Simulation summary

| Crystal | Space group | Method | Remark | Energy of mixing ΔE_mix (reference states: AlB₂P₂Sb and AlB₂As₂Sb, both in space group P3m1) [meV/atom] |
|---|---|---|---|---|
| Al1 As1 B2 P1 Sb1 | Cm, no. 8 | revTPSS | doubtful: it includes the strain energy of another functional's geometry | 0.545 |
| Al2 As1 B4 P3 Sb2 | Cm, no. 8 | revTPSS | doubtful: it includes the strain energy of another functional's geometry | -24.54 |